Calculated properties

| Crystal | Theory | Remark | Result |
|---|---|---|---|
| oxygen on a monolayer of Mo on W on Mo(110) at +6% strain | PET-MAD (a learned potential) | - | energy of adsorption of oxygen at 1/4 ML surface coverage -4.91 eV; ΔE_ads(O, 1/4 → 1/2 ML) -4.86 eV; adsorption energy E_ads of the O added between 1/2 and 1 ML -4.32 eV; ν_⊥(O) at 1/4 ML 417 cm-1 |
| O adsorbed on monolayer Mo on Ag(111) | the mean of r2SCAN and BEEF-vdW | - | energy of adsorption of oxygen at 1/4 ML surface coverage -4.70 eV; ΔE_ads(O, 1/4 → 1/2 ML) -4.58 eV; adsorption energy E_ads of the O added between 1/2 and 1 ML -3.88 eV; work function change at 1/4 ML -0.53 eV; ν_⊥(O) at 1/4 ML 427 cm-1; surface–subsurface layer swap energy with adsorbed O 1.7 eV atom⁻¹ |
| Sb for Si in plane 4 (site 6, with 4 Si as neighbours) at a contact of amorphous Ti0.50Si0.50 on Si, wide sample 6 | a tunnelling model on r2SCAN (VASP, unrelaxed) | - | log10 of the specific contact resistance in Ω cm² -9.41 |
| Sn substituting for Si in plane 4 (site 8, 4 Si neighbors) at the a-Ti₀.₅₀Si₀.₅₀/Si interface, wide sample 9 | r2SCAN (VASP, relaxed) | - | segregation energy with respect to a bulk site -0.0937 eV; electron barrier height shift -0.0102 eV; excess volume introduced by the dopant 7.50 Å3 |
| Si-site Se at the junction of amorphous Ti₀.₃₃(Si,Ge)0.67 with Si₀.₅Ge₀.₅ (sample no. 4, layer 5, site no. 1, local environment: 1 Ge, 3 Si) | r2SCAN (VASP, relaxed, k points: 6) | - | segregation energy with respect to a bulk site -0.254 eV; electron barrier height shift -0.562 eV; excess volume introduced by the dopant 5.01 Å3 |
| Ru Σ7(0001) twist grain boundary with C at interstitial site 1 | LDA (SIESTA, on a learned potential's structure, single-ζ) | - | grain boundary specific resistivity 0.5693 fΩ m² |
| oxygen on a monolayer of Be on Ru(0001) | PET-MAD (a learned potential) | - | energy of adsorption of oxygen at 1/4 ML surface coverage -6.20 eV; ΔE_ads(O, 1/4 → 1/2 ML) -6.53 eV; adsorption energy E_ads of the O added between 1/2 and 1 ML -6.89 eV; ν_⊥(O) at 1/4 ML 371 cm-1 |
| Σ13(320) Mo grain boundary with S substituted at the loose site and O at the tight site | r2SCAN (our DFT code, on a learned potential's structure) | - | grain boundary specific resistivity 1.120 fΩ m² |
| Ga impurity occupying Si site 1 in the amorphous Ti₀.₅₀Si₀.₅₀ contact film on Si (sample 11, neighbouring atoms: 6 Ti and 2 Si) | r2SCAN (VASP, relaxed) | - | segregation energy with respect to a bulk site -0.798 eV; electron barrier height shift 0.0173 eV; excess volume introduced by the dopant 0.745 Å3 |
| (202̄1) grain boundary in ruthenium with oxygen occupying interstitial position 3 | PET-MAD (a learned potential) | - | grain boundary segregation energy per defect -1.27 eV; grain-boundary energy γ_GB -0.0248 J/m2; grain boundary expansion 0.337 Å |
| Σ19(116) grain boundary in W with B at interstitial site 1 | DFT-r2SCAN | - | grain boundary segregation energy per defect -3.92 eV; grain boundary expansion 0.421 Å; grain boundary specific resistivity 1.214 fΩ m² |
| Rn hopping along O-Si⁴⁺-O in large amorphous SiO2, model A (around 60: Si-O-Si 125° and 125°) | PET-MAD (a learned potential) | - | defect formation energy relative to the atom in c-Si -7.05 eV; hop reaction energy (E_FS − E_IS) 0.136 eV |
| Zn hopping along Si³⁺-O-Si⁴⁺ at a Si(001)/SiO2 interface, model B (across 1: Si-O-Si 123°) at +1.4% strain | DFT-HSE06 | - | hop reaction energy (E_FS − E_IS) -0.410 eV; E_m 0.894 eV |
| O adsorbed on monolayer Ti on Tc(0001) | PET-MAD (a learned potential) | - | energy of adsorption of oxygen at 1/4 ML surface coverage -6.46 eV; ΔE_ads(O, 1/4 → 1/2 ML) -6.47 eV; adsorption energy E_ads of the O added between 1/2 and 1 ML -5.78 eV; ν_⊥(O) at 1/4 ML 522 cm-1 |
| Cu Σ5(310) GB + V_Cu (loose site, ×2 cell) | PET-MAD (a learned potential) | - | grain boundary segregation energy per defect 0.102 eV; grain boundary expansion 0.610 Å |
| Si⁰→Si¹⁺→O hop of sulfur at the (110)-oriented Si/SiO₂ interface (structural model D, entry no. 57, Si–Si = 2.41 Å, Si–O–Si = 152°) | PET-MAD (a learned potential) | - | hop reaction energy (E_FS − E_IS) 2.60 eV; E_m 3.24 eV |
| a Σ7(123) grain boundary in Mo with its roomy atom taken out and its tight atom taken out | DFT-r2SCAN | - | grain boundary segregation energy per defect -3.04 eV; grain-boundary energy γ_GB 2.02 J/m2; grain boundary expansion 0.256 Å; grain boundary specific resistivity 0.7224 fΩ m² |
| (110) twist boundary (Σ = 3) of copper with S occupying the spacious Cu site | LDA (VASP, on a learned potential's structure) | - | grain boundary segregation energy per defect -0.432 eV; grain-boundary energy γ_GB 0.614 J/m2 |
| N hopping along Si⁴⁺-O-Si⁴⁺ in amorphous SiO2, model A (across 2: Si-O-Si 123°) | r2SCAN (CP2K, relaxed) | - | hop reaction energy (E_FS − E_IS) -0.198 eV; E_m 0.119 eV |
| Sb migration along the Si⁰–Si²⁺–O path at the Si(001)/SiO₂ interface under +3.0% strain (model A, entry 34, Si–Si distance 2.38 Å, Si–O–Si angle 142°) | PET-MAD (a learned potential) | - | hop reaction energy (E_FS − E_IS) -0.350 eV; E_m 0.409 eV |
| atomic oxygen on the Nb(110) surface following a 300 L O₂ exposure at 600 K | kinetic Monte Carlo on the mean of r2SCAN and BEEF-vdW | a bulk oxide is more stable | oxygen coverage θ_O 1 ML |
| O adsorbed on monolayer Zn on Re(0001) | RPA (GPAW) | - | energy of adsorption of oxygen at 1/4 ML surface coverage -2.09 eV; ΔE_ads(O, 1/4 → 1/2 ML) -1.83 eV; adsorption energy E_ads of the O added between 1/2 and 1 ML 0.305 eV |
| (202̄3) ruthenium grain boundary in its second structural form with one S atom each on the spacious and tight substitutional sites | PET-MAD (a learned potential) | - | grain boundary segregation energy per defect -0.616 eV; grain-boundary energy γ_GB 0.995 J/m2; grain boundary expansion 1.02 Å |
| As hopping along Ge(for Si⁰)-Si²⁺-O at a Si(001)/SiO2 interface, model A (entry 32: Si-Si 2.36 Å, Si-O-Si 142°) at -7.5% strain | PET-MAD (a learned potential) | - | defect formation energy relative to the atom in c-Si 3.32 eV; hop reaction energy (E_FS − E_IS) 0.760 eV |